[GGA-PBEsol] ordered In0.25Al0.75P0.5Sb0.25As0.25 in Amm2, No. 38: B0 = 67 GPa